Simulation summary

r2SCAN meta-GGA predicts that the (10-11) face of BiSc3(BO3)4 in R32 has a surface energy of 0.8 J/m².

a hydrogen-like model (on r2SCAN's band mass) predicts that Si on Ga's site in Y3Ga5O12 in Ia-3d (remark: a hydrogen-like estimate) has a defect's donor level, below the conduction-band bottom of 0.03 eV and a defect's deepest level, from the nearer band edge of 0.03 eV.

r2SCAN meta-GGA predicts that the (10-13) face of SrGaGe in P63/mmc has a work function of 3.4 eV.

r2SCAN+U gives Li7W5O16 in P-1 a largest atomic moment of 0.90 μB and a magnetisation of 0.11 T.